Simulation summary

With GGA-PBE, we obtain for Ge3 O8 Ti1 in Immm, No. 71 a mean distance from Ti to its 6 nearest neighbours of 1.960 Å.
With GGA-PBE, we obtain for Hf1 O8 Ti1 Zr2 in P-1, No. 2 a mean distance from Ti to its 6 nearest neighbours of 1.999 Å.
With PBE+D3(BJ), we obtain for Mo1 S1 Se4 Te3 Ti3 in Pm, No. 6 a mean distance from Ti to its 6 nearest neighbours of 2.630 Å.